Calculated properties

At the r²SCAN+rVV10 level, a gain peak (mostly the O-H stretch of OH bonded to Si) in the infrared difference spectrum (after less before, reacting groups only, field normal to the surface, 20 cm-1 line width) of the step O-Hf(C5H5)2Cl* + H2O → O-Hf(C5H5)2(OH)* + HCl (earlier: HfCp2Cl2 binds at O-H and loses Cl as HCl) on low-cristobalite SiO2(101) (single-silanol coverage: 4.9 nm⁻²) (1.6 nm² cell) (remark: not checked against measurements; the product may have lower forms) shows an increase in infrared intensity per cell (equivalent single line of the same height) of 38 km/mol.